Calculated properties

r2SCAN gives Hf2NiGe2 in C2/m a colour CIELAB (L*) of 76, a colour CIELAB (a*) of -1, a colour CIELAB (b*) of 6 and a colour CIELAB (C*) of 6.

r2SCAN gives TiIr<sub>2</sub> in C2/m, No. 12 a field gradient Vzz (Ti) of 1.28 ×10²¹ V/m², a field gradient's asymmetry (Ti) of 0.42, a quadrupole coupling size (Ti) of 7.63 MHz and a highest NQR line (Ti) of 1.61 MHz.

r2SCAN gives Ra5HO4 in C2/m an absorption of a small sphere in water (400 to 700 nm) of 1.5 μm²/μm³ and an absorption of a small sphere in water (700 to 1350 nm) of 25 μm²/μm³.

r2SCAN+rVV10 predicts that C6H2CdN2O4 in P21/c has a nearest neighbours (C–H) of 1.08 Å, a nearest neighbours (C–O) of 1.25 Å, a nearest neighbours (C–N) of 1.33 Å and a nearest neighbours (Cd–O) of 2.25 Å.

r2SCAN gives Y6Rh5Pd in Cmmm a formation energy of -0.88 eV per atom.

r2SCAN predicts that MgHf<sub>2</sub>Al<sub>3</sub> in P6<sub>3</sub>/mmc, No. 194 has a cohesive energy with spin-orbit coupling of 4.44 eV/atom.

r2SCAN predicts that Hf<sub>3</sub>Fe in Immm, No. 71 has a resistivity times mean free path along worst axis of 33.1 ×10⁻¹⁶ Ω m².

r2SCAN predicts that Rb2Pb2TeO6 in C2/m has a nearest neighbours (Te–O) of 1.91 Å, a nearest neighbours (Pb–O) of 2.38 Å and a nearest neighbours (Rb–O) of 2.78 Å.

r2SCAN gives Y3ReB7 in Cmcm (remark: metallic, and in good metals electrons carry most of the heat) a bulk over shear modulus of 1.19, a longitudinal sound speed of 7.44 km/s, a transverse sound speed of 4.69 km/s, a mean sound speed of 5.16 km/s, a Debye temperature of 673 K and a minimum lattice thermal conductivity of 1.8 W/(m K).

r2SCAN+rVV10 predicts that Sn<sub>3</sub>As<sub>2</sub>Te<sub>6</sub> in P-3, No. 147 has an electrons per atom (filled shells, Sn 5s) of 1.9, a band centre from the Fermi level (filled shells, Sn 5s) of -6.75 eV, an electrons per atom (filled shells, Sn 5p) of 1.9, a band centre from the Fermi level (filled shells, Sn 5p) of -4.55 eV, an electrons per atom (filled shells, As 4s) of 1.8 and a band centre from the Fermi level (filled shells, As 4s) of -11.90 eV.

r2SCAN gives Ca2Au15In2 in R-3m a volume of 20.1 Å³ per atom.

r2SCAN gives Sc4RhAg3 in P4/mmm a formation energy of -0.46 eV per atom.

r2SCAN+rVV10 predicts that BaSrZnSe<sub>3</sub> in Pnma, No. 62 has an electron mass (along b) of 0.26 m_e, an electron mass (along a) of 0.61 m_e and an electron mass (along c) of 1.1 m_e.

r2SCAN predicts that Bi<sub>2</sub>ZnTiO<sub>6</sub> (bismuth zinc titanate) in Amm2, No. 38 has a nearest neighbours (Ti–O) of 1.81 Å, a nearest neighbours (Zn–O) of 1.94 Å and a nearest neighbours (Bi–O) of 2.12 Å.

r2SCAN predicts that YIrGe in Pnma, No. 62 has an elastic constant (C11) of 231 GPa, an elastic constant (C12) of 70.9 GPa, an elastic constant (C13) of 108 GPa, an elastic constant (C22) of 245 GPa, an elastic constant (C23) of 128 GPa and an elastic constant (C33) of 214 GPa.

r2SCAN+rVV10 gives Tl<sub>2</sub>SnAs<sub>2</sub>O<sub>6</sub> in P-3m1, No. 164 a mean electron effective mass of 0.71 electron masses.

r2SCAN gives FeNi<sub>2</sub>Cu in P4/mmm, No. 123 a mean Bader charge (Fe) of 0.37 e, a mean Bader charge (Ni) of -0.19 e and a mean Bader charge (Cu) of 0.01 e.

r2SCAN+U gives RaWF<sub>6</sub> in C2/m, No. 12 a field gradient Vzz (Ra) of -15.1 ×10²¹ V/m², a field gradient's asymmetry (Ra) of 0.85, a field gradient Vzz (W) of -25.9 ×10²¹ V/m² and a field gradient's asymmetry (W) of 0.27.

r2SCAN predicts that Sc<sub>6</sub>MgAl<sub>5</sub> in Cmmm, No. 65 has a volume of 19.7 Å³ per atom.

r2SCAN predicts that Ti4VIn3 in P4/mmm has a mean Bader charge (Ti) of 0.78 e, a mean Bader charge (V) of -0.48 e and a mean Bader charge (In) of -0.88 e.

r2SCAN predicts that Sc<sub>3</sub>Rh<sub>2</sub>PdSn<sub>3</sub> in P-62m, No. 189 has a wavelength (dip in reflectance) of 440 nm and a reflectance (dip in reflectance) of 45 %.

r2SCAN+rVV10 predicts that Mg<sub>2</sub>GeBr<sub>6</sub> in P-31m, No. 162 has a bulk modulus of 21 GPa.

r2SCAN+rVV10 gives BaAu<sub>2</sub>SnSe<sub>4</sub> in Ama2, No. 40 a nearest neighbours (Au–Se) of 2.47 Å, a nearest neighbours (Sn–Se) of 2.49 Å and a nearest neighbours (Ba–Se) of 3.36 Å.

HSE06 predicts that RbGaZrBr<sub>6</sub> in P-31c, No. 163 has a calculated band gap of 2.92 eV.